At the DFT (PBEsol) level, Y7CoIrTe2 in Cm shows a volume of 25.5 Å³ per atom.
According to r2SCAN meta-GGA, the (11-20) face of GaAl2BP4 in #156 (7.4 Å film) has a surface energy of 0.64 J/m².
At the HSE06 hybrid DFT level, the (11-20) face of Hf2S3 in #148 (9.1 Å film) shows a work function of 4.47 eV.
At the DFT (PBEsol) level, TiNi2SiGe in Fmm2 shows a volume of 13.2 Å³ per atom.
At the HSE06 hybrid DFT level, La4Pt4MgIn in #83 (remark: doubtful: it includes the strain energy of another functional's geometry) shows an energy of mixing from La2Pt2In and La2Pt2Mg in the P4/mbm structure of -2.067 meV/atom.
At the DFT-LDA level, a neutral tantalum vacancy (site 1 of 2) in Ta2W2SSe7 in #156 (48-atom cell) shows a density of states within about 0.4 eV of the Fermi level of 0.318 states/eV per atom.
According to DFT (PBEsol), the (110) surface of Ge2SnTe4 in C2/m (11.6 Å film) has a density of states within about 0.2 eV of the Fermi level of 0.274 states/eV per atom.
At the r2SCAN meta-GGA level, chlorine substituting for oxygen (next to 1 Hf and 2 Sn) in HfSnO4 in #47 (3.12% Cl) shows a lattice constant a of 3.228 Å, a lattice constant b of 6.787 Å, a lattice constant c of 6.960 Å, a mean distance from the doped site to its 3 nearest neighbours of 2.451 Å and a change in volume per atom of 2.925 %.
According to HSE06 hybrid DFT, YCoGe2 in Cmcm (remark: doubtful: it includes the strain energy of another functional's geometry) has an energy of formation of -0.56 eV per atom.
According to r²SCAN+rVV10, In2GaBSb4 in #6 has a density of states within about 0.4 eV of the Fermi level of 0.114 states/eV per atom.
At the DFT (PBEsol) level, the (101) face of ScZr4In5 in #123 (9.3 Å film) shows a surface energy of 1.61 J/m².
According to MACE-MPA-0 (machine-learned potential), the (100) face of CaLa2Ni2 in #65 (8.3 Å film) (remark: doubtful: the cells may differ in a second way, such as a distortion that only some of them made, so their differences needn't come from the stated change) has a surface energy of 0.61 J/m².
At the DFT-LDA level, the (110) face of SrV3O8 in #12 (14.0 Å film) shows an electron affinity of 4.74 eV.
According to r2SCAN meta-GGA, indium substituting for tin in Pd9Ag2Sn in #123 (1 in 4) has a substitution energy of -0.01 eV.
According to HSE06 hybrid DFT, the (110) surface of Zr8N2O3 in C2/m (16.4 Å film) has a computed band gap of 0.00 eV.
At the DFT (PBEsol) level, YTaN2 in #194 shows a density of states within about 0.2 eV of the Fermi level of 0.037 states/eV per atom, a shear modulus (Hill average) of 175.4 GPa, a Young's modulus (Hill average) of 430.9 GPa, an elastic constant C11 of 481.2 GPa, an elastic constant C12 of 147.2 GPa and an elastic constant C13 of 150.6 GPa.
At the DFT (PBEsol) level, the (010) face of Au3Sb2 in #72 (17.0 Å film) shows a density of states within about 0.2 eV of the Fermi level of 0.442 states/eV per atom.
According to HSE06 hybrid DFT, a (010) film of Nb3WMo2 (about 8 Å thick ({100} on the underlying tetragonal axes), with Ta for the outermost Mo) has a computed band gap of 0.00 eV.
According to DFT (PBEsol), titanium substituting for tantalum (site 1 of 4) in Ta5Nb2MoC8 in #12 (1 in 10) has a substitution energy of -0.85 eV.
According to TASK, the (11-20) face of ScInSe2 in #166 (7.7 Å film) has an electron affinity of 2.93 eV.
According to r²SCAN+SOC, lead substituting for tantalum in Ti3Ta2C4 in #12 (1 in 6) has a density of states within about 0.4 eV of the Fermi level of 0.309 states/eV per atom.
At the MVS level, the (100) face of Ca2Ni2Ge in #15 (8.9 Å film) (remark: doubtful) shows a density of states within about 0.2 eV of the Fermi level of 0.529 states/eV per atom.
At the PET-MAD-S 1.6 (machine-learned potential) level, Ti3CuZn2CdSi2 in #38 shows a bulk modulus of 119 GPa.
According to r2SCAN meta-GGA, the (100) face of ZrPd7As2 in #139 (6.1 Å film) has a work function of 4.46 eV.